First-principles data

crystal & theory & relative energy of the zinc-blende form [meV per atom] \\
\hline
NaCl-type barium polonide & DFT-r2SCAN & 329 \\